DFT results

- aqueous equilibrium [Fe(H2O)6]³⁺ + C10H12N2O8⁴⁻ ⇌ [Fe(C10H12N2O8)(H2O)]⁻ + 5 H2O, ligand, in any protonation state: ethylenediaminetetraacetate: ωB97M-V/SMD//B3LYP-D4 with 12 explicit outer waters (remark: this method missed its lab check; the method's mean absolute error on like measurements is 1.8 log units; a ligand is largely a radical, so the oxidation state is only formal) log stability constant (log₁₀ K) at 25 °C 43.6, standard Gibbs free energy change for the reaction at 25 °C -249.1 kJ mol⁻¹
- reaction of [Ga(H2O)6]³⁺ with CN⁻ in water to give [Ga(CN)(H2O)5]²⁺ and H2O, ligand, in any protonation state: cyanide: r2SCAN-D4/SMD//B3LYP-D4 with 12 explicit outer waters (remark: the same calculation in ωB97M-V/SMD missed its lab check; the method's mean absolute error on like measurements is 1.9 log units) log stability constant (log₁₀ K) at 25 °C 7.0
- the aqueous equilibrium [Au(H2O)4]³⁺ + Br⁻ ⇌ [AuBr(H2O)3]²⁺ + H2O: r2SCAN-D4/SMD//B3LYP-D4 with 12 explicit outer waters (remark: the same calculation in ωB97M-V/SMD missed its lab check; the method's mean absolute error on like measurements is 1.9 log units) log stability constant (log₁₀ K) at 25 °C 9.9
- binding of F⁻ to [GaF(H2O)5]²⁺ in aqueous solution to form [GaF2(H2O)4]⁺ and H2O: LC-ωPBE-D3(BJ)/SMD//B3LYP-D4 with no outer waters (remark: the same calculation in ωB97M-V/SMD missed its lab check; the method's mean absolute error on like measurements is 8.8 log units) log stability constant (log₁₀ K) at 25 °C 21.9